compound  symmetry  system  theory  change of the cell's net moment with one Ga atom added [μB]
TiHfN$_{2}$  R$\bar{3}$m  interstitial Ga atom  r²SCAN  0.00
Zr4N5  C2/m  interstitial Ga  r²SCAN  0.00
YZrN2  R-3m  interstitial Ga  r²SCAN  0.00
Zr$_{8}$ZnN$_{4}$  I4/m  interstitial Ga atom  r²SCAN  0.00